Calculated properties

SrNiAuGa (R3m)
functional: DFT (r2SCAN)
cell volume per atom: 22 Å³/atom